Calculated properties

* La3CoInS7 (P63), (10-10) surface, ending in half a plane of Co over S, from the bulk band edges: DFT (r2SCAN) electron affinity 4.73 eV